Computed values

When D022 HfAl$_{3}$ is calculated with DFT-PBE, the net magnetic moment μ is 0.00 μB/atom.
We ran r2SCAN+rVV10 on CaN in C2/m and found that its net magnetic moment μ is 0.00 μB/atom.
We ran r2SCAN+rVV10 on Li2OsO5 in R32 and found that its net magnetic moment μ is 0.00 μB/atom.
When YPS in Pnma is calculated with DFT (r2SCAN), the net magnetic moment μ is 0.00 μB/atom.